{"formula": "hydroxylated β-Ga2O3(010), with 5.8 terminal OH and 5.8 bridging OH per nm²", "case": "surface O atom (bonded to H and Ga, and to Ga of the adsorbate; donating an H bond to O; 0.5 Å below the adsorbate-free surface's top heavy atom; one of 2 alike) beside the adsorbed product of the step O-H* + O-GaEt2* → (O)2GaEt* + C2H6 (earlier: GaEt3 binds at O-H and loses Et as C2H6), coverage 0.73 per nm²", "xc": "r2SCAN ΔSCF on r2SCAN+rVV10 geometries", "remark": "its lab check passed, but had no case like this; the product may have lower forms", "EB(O 1s) (adsorbate-free surface E_vac = 0, calibrated to one experimental line) [eV]": 536.36, "O 1s relative binding energy (substrate line set to zero) [eV]": 0.62, "initial-state part of BE(O 1s) − BE(substrate O 1s) [eV]": -0.16, "screening component of the substrate-referenced oxygen 1s binding-energy shift [eV]": 0.78}
{"formula": "amorphous ternary oxide containing gallium and zinc in a mole ratio of 2 to 1", "case": "O atom (bonded to 2 Ga and 1 Zn; 3.20 Å from the defect) at an O vacancy holding one H (charge +1; as H on metal; the missing O was bonded to 2 Ga and 1 Zn; nearest metals Zn at 1.9 Å, Ga at 2.0 Å, Ga at 2.5 Å, Ga at 3.1 Å and Ga at 3.2 Å)", "xc": "HSE06 on r2SCAN geometries", "remark": "such values missed their lab check; a learned potential made the glass; the sign means little, as η is near 1", "electric quadrupole coupling constant C_Q of the O-17 nucleus [MHz]": 5.21}
{"formula": "amorphous ternary oxide containing indium and zinc in a mole ratio of 1 to 5", "case": "O atom (bonded to 4 Zn; 2.79 Å from the defect) at two interstitial H from a split H2 (charge 0; as one H on metal and a hydroxyl; the metals nearest to either H are Zn at 1.6 Å, Zn at 2.4 Å, Zn at 2.5 Å, In at 2.6 Å and In at 2.7 Å)", "xc": "r2SCAN", "remark": "not checked against measurements; a learned potential made the glass; includes a lasting rearrangement of the glass; with the core hole its sign may differ", "O 1s binding energy shift in the initial-state approximation, relative to the O mean in the pristine film [eV]": 0.35, "initial-state ΔBE(O 1s) vs. the same atom without the defect [eV]": 0.21}
{"formula": "non-crystalline Al2O3 on the (-201) plane of beta-phase Ga2O3", "case": "O atom (bonded to 3 Al at 1.77 to 1.82 Å; 2.3 Å from the defect's centre; 2.8 Å into the amorphous Al2O3 from the interface) at an O vacancy (charge +1; spin moment 1 μB; 4.4 Å into the amorphous Al2O3 from the interface) in a stack", "xc": "r2SCAN ΔSCF on HSE06 geometries", "remark": "atoms' shifts narrowly missed their lab check; one small model of the interface; the glass has partly ordered; the mean of any spin-split line; includes this model's interface dipole", "O 1s core-level shift relative to the mean line in defect-free β-Ga2O3 [eV]": 1.26}
{"formula": "O-site C with added H close to the a-Al2O3/a-InGaZn4O7 interface", "case": "6.6 angstroms inside the InGaZn4O7 (amorphous) from interface 1", "xc": "HSE06", "remark": "one site in one model; a nearby site is lower; a lower state of another sort isn't counted; includes a wider rearrangement of the stack; an unsure charge correction; the passivant doesn't stay bonded at the defect; its depth differs with its charge; not checked against measurements", "passivation reaction energy at the midgap Fermi level of amorphous InGaZn4O7, chemical potential set by H2 molecules (negative if exothermic) [eV]": -1.46}
{"formula": "N2O(a) → N2(a) + O(a) on the Mo(110) surface with a preadsorbed chlorine density of 8.9 atoms/nm²", "case": "1.12 nm² surface supercell", "xc": "rev-vdW-DF2", "remark": "this method missed its lab check on clean surfaces' barriers; the layer rearranges into a higher form than its reference, and a lower one may exist; the barrier may be far too high, as the path may not begin at the reactant's lowest pose", "reverse activation barrier from the separately adsorbed products [eV]": 3.19}
{"formula": "AlN(10-10) passivated with one OH group on every outermost Al and one H atom on every outermost N", "case": "band of the bend of NH bonded to three Al (the lower in wavenumber of 2 such; one mode per cell) at the reacting site after the step O-H* + HfCl4 → O-HfCl3* + HCl, 0.9 nm² supercell", "xc": "HSE06-D3(BJ)", "remark": "not checked against measurements; this method's intensities are noisy here, and weak ones by twofold or more; the product may have lower forms", "IIR per cell (E ⊥ surface) [km/mol]": 34}
{"formula": "zinc-blende AlAs", "sg": "F-43m", "case": "Cr on Al's site, in its lowest form at each charge", "xc": "DD-r2SCAN", "remark": "not checked against measurements", "charge-state -1 relaxation volume, Fermi level pinned to the valence band edge [Å3]": 4.8, "ΔV_rel (q = -1, EF = EC) [Å3]": 7.7, "lower bound over defect orientations of the formation energy change per unit tensile biaxial strain in the (001) plane, charge -1, Fermi level at VBM [meV/%]": -80, "(dE_f/dε_∥)_max over orientations, (001) biaxial strain, tension positive, q = -1, EF = E_VBM [meV/%]": 4, "strain derivative of the defect formation energy for uniaxial stress along [110] (tensile strain positive), charge state -1, EF at the VBM, minimum over defect orientations [meV/%]": -40, "strain coefficient of the formation energy (tension positive) for uniaxial loading along [110] with free lateral relaxation, most positive over orientations, charge -1, Fermi level at EV [meV/%]": 2}
{"formula": "Ge(100)-(2×1), with one SH and one H on each dimer, and every SH on the same side of the row", "case": "band of the bend of GeH bonded to three Ge (8 modes per cell) at the reacting site before the step S-H* + HfCl4 → S-HfCl3* + HCl, 1.3 nm² cell", "xc": "PBEsol", "remark": "not checked against measurements", "IIR per cell (E ⊥ surface) [km/mol]": 1.0}
{"formula": "elementary step HCN* → CH* + N* at the Si/Ti-terminated (0001) surface of Ti5Si3", "xc": "harmonic transition-state theory on rev-vdW-DF2", "remark": "this method missed its lab check on barriers; the program warned about an electronic state; an adsorbed atom has sunk below the surface", "log10 kb (s⁻¹ per site, unit coverages) at 300 °C": -20.7}
{"formula": "NiSi", "sg": "Pnma, no. 62", "case": "Ga randomly substituted for Si, concentration 6% on the silicon sublattice, 3.1 per 100 sites overall", "xc": "PBEsol", "Fermi-level DOS per atom [states/(eV atom)]": 0.26}
{"formula": "HfSiO4", "sg": "I41/amd, no. 141", "case": "N at the O position, M_tot = 1 μ_B at q = 0, M_tot = 0 μ_B at q = -1", "xc": "HSE06", "remark": "such energies were too low in their lab check", "vertical emission energy for radiative electron capture at charge state 0 [eV]": 3.38, "vertical photoionisation energy for electron release from charge state -1 [eV]": 5.89, "vertical luminescence energy for valence-band hole capture, initial defect charge -1 [eV]": 1.36, "vertical optical transition energy for hole ionization at q = 0 [eV]": 3.87}
{"formula": "ordered Hf0.5Zr0.5O2", "sg": "Pc, no. 7", "case": "Ta at the Hf position neighboring Si at the Hf position, polar orthorhombic phase, alternating Hf/Zr (001) layers, charge state +1", "xc": "r2SCAN", "remark": "such values missed their lab check", "O 1s BE shift vs. defect-free bulk in the initial-state approximation (single atom 2.9 Å from the defect centre, higher-valued of 2 environments at this distance) [eV]": 0.64, "oxygen 1s initial-state core-level shift (CLS) in binding energy with respect to the pristine crystal, for the one atom with the lower value among 2 inequivalent types 3.2 Å from the center of the defect [eV]": 0.25, "O 1s BE shift vs. defect-free bulk in the initial-state approximation (single atom 3.2 Å from the defect centre, higher-valued of 2 environments at this distance) [eV]": 0.40, "initial-state O 1s core-level binding energy shift relative to the pristine crystal for an atom 3.4 Å from the defect center [eV]": 0.01, "initial-state O 1s core-level binding energy shift relative to the pristine crystal for an atom 3.7 Å from the defect center [eV]": 0.59, "initial-state O 1s core-level binding energy shift relative to the pristine crystal for an atom 3.9 Å from the defect center [eV]": 0.53}
{"formula": "NbSi2", "sg": "P6222, no. 180", "case": "freestanding 1.32-nm-thick (0001)-oriented thin film, 6-layer slab at 300 K, current in the [11-20] direction", "xc": "r2SCAN", "remark": "not checked against measurements", "width-normalized ballistic conductance at ΔEF = -0.2 eV [G₀/nm]": 8.32, "width-normalized ballistic conductance at ΔEF = -0.1 eV [G₀/nm]": 8.70, "width-normalized ballistic conductance at ΔEF = +0.1 eV [G₀/nm]": 7.57, "width-normalized ballistic conductance at ΔEF = +0.2 eV [G₀/nm]": 7.58}
{"formula": "bare Pt(111)", "case": "surface Pt atom (bonded to 9 Pt, and to 2 Si of the adsorbate; 0.2 Å above the adsorbate-free surface's top heavy atom) beside reacted Si2H6 (split into 2 × SiH (on Pt) and 4 × H (on Pt)), coverage 0.94 per nm²", "xc": "PBEsol ΔSCF on r2SCAN+rVV10 geometries", "remark": "its lab check passed, but had no case like this; other products may be lower", "Pt 4f7/2 core-level binding energy relative to EF (calibrated against one experimental peak) [eV]": 71.91, "Pt 4f7/2 relative binding energy (substrate line set to zero) [eV]": 0.85}
{"formula": "a shorted capacitor of polar (Pca21) Hf0.5Zr0.5O2 (001) between Nb-ended NbN(111) electrodes", "case": "8 cation planes thick, ordered alloy, rock-salt NbN strained to fit the film, abrupt single-domain model, polarization counted from cubic fluorite, polarized from bottom to top, with one O moved from the film's outermost layer into the electrode at the top interface, one per 79 Å², neutral cell, planes counted from the interface that the polarization points away from", "xc": "r2SCAN+rVV10", "remark": "not checked against measurements; an electrode reconstructed", "average atoms-in-molecules (AIM) charge per cation in cation layer 1 [e]": 2.29, "average atoms-in-molecules (AIM) charge per cation in cation layer 2 [e]": 2.66, "average atoms-in-molecules (AIM) charge per cation in cation layer 3 [e]": 2.67, "average atoms-in-molecules (AIM) charge per cation in cation layer 4 [e]": 2.67, "average atoms-in-molecules (AIM) charge per cation in cation layer 5 [e]": 2.67, "average atoms-in-molecules (AIM) charge per cation in cation layer 6 [e]": 2.67}
{"formula": "pristine β-Si3N4(0001)", "case": "C atom (bonded to 3 H and Al) of intact adsorbed AlMe2(OiPr), areal coverage of 0.67 per square nanometer", "xc": "r2SCAN ΔSCF on r2SCAN+rVV10 geometries", "remark": "its lab check passed, but had no case like this; the surface is metastable, as it has a lower form; at best metastable, as a reacted form is lower", "EB(C 1s) (adsorbate-free surface E_vac = 0, calibrated to one experimental line) [eV]": 290.28}
{"formula": "Co(CH2CHCH2)(CO)3/SiH2I2 thermal ALD of CoSi2 (Co(CH2CHCH2)(CO)3 dosed first) on Co/Si-terminated CoSi2(110)", "case": "doses: 10 Pa for 2 s then 100 Pa for 10 s, with 5 s purges", "xc": "a mean-field microkinetic model on RPBE//rev-vdW-DF2 (worse than guessing on published processes)", "remark": "this model missed its lab check; the model has no sink for the precursor's carbon, so any that stays limits growth; some by-products' volatility is assumed; no growth of CoSi2; that may be false, as this functional puts deposition too far uphill", "net growth per cycle of cobalt at a deposition temperature of 100 °C [atoms/nm²]": 0.00, "net growth per cycle of silicon at a deposition temperature of 100 °C [atoms/nm²]": 0.00, "net growth per cycle of cobalt at a deposition temperature of 200 °C [atoms/nm²]": 0.00, "net growth per cycle of silicon at a deposition temperature of 200 °C [atoms/nm²]": 0.00, "net growth per cycle of cobalt at a deposition temperature of 300 °C [atoms/nm²]": 0.00, "net growth per cycle of silicon at a deposition temperature of 300 °C [atoms/nm²]": 0.0087}
{"formula": "α-cristobalite SiO2(101) with a single-silanol density of 4.9 nm⁻²", "case": "band of the O-H stretch of OH bonded to Hf (the 2nd highest in wavenumber of 3 such; one mode per cell) at the reacting site before the step Hf-O-H* + SiMe3(NMe2) → Hf-O-SiMe3* + HNMe2 (earlier: HfCl4 binds at O-H and loses Cl as HCl, then H2O replaces the grafted group's Cl with OH, releasing HCl (three times)), 1.6 nm² supercell", "xc": "rev-vdW-DF2", "remark": "such values missed their lab check in r2SCAN+rVV10", "harmonic frequency [cm^-1]": 3728}
{"formula": "substrate-free (0001) slab of 4 cation planes cut from hexagonal La2O3 (space group P-3m1)", "case": "(2×2) cell, each of the two faces with 2 × O adsorbed as peroxide per 53 Å² cell, indexed on a 3.9 × 3.9 × 6.1 Å cell", "xc": "one-shot HSE06 on r2SCAN+rVV10 orbitals and geometries", "remark": "not checked against measurements; the k-mesh can miss a band edge", "Eea relative to the bulk conduction-band edge (mean of both sides) [eV]": 0.73}
{"formula": "bare zinc-blende ZnS(110)", "case": "C atom (bonded to 3 H and C) of intact adsorbed EtOH, areal coverage of 0.82 per square nanometer", "xc": "HSE06 ΔSCF on r2SCAN+rVV10 geometries", "remark": "not checked against measurements", "C 1s XPS binding-energy shift relative to C bonded to 3 H and C in ethanol vapor [eV]": -0.10}
{"formula": "the reaction Ti(CH3)Cp2* → Ti(CH3)(Cp)* + (Cp)* on Si-terminated TiSi(210) (axes b < c < a)", "xc": "rev-vdW-DF2", "remark": "this method missed its lab check; the barrier may be too low, as DFT didn't follow the whole path", "activation barrier relative to the adsorbed reactant [eV]": 0.21}
{"formula": "CHCCHO/Rh(100) adsorption system", "xc": "rev-vdW-DF2", "remark": "this method missed its lab check", "ΔE_ads (negative for stable adsorption) [eV]": -4.06, "ΔE_form with CH4, H2O and H2 gases as the energy reference [eV]": 2.87}
{"formula": "the reactant complex of the gas-phase oxidative addition RhCp + PH3 → RhH(PH2)Cp", "case": "triplet", "xc": "r2SCAN-D4//ωB97X-D3(BJ)", "remark": "not checked against measurements", "ΔH_298 with respect to the isolated reactants [kJ mol⁻¹]": -183.5}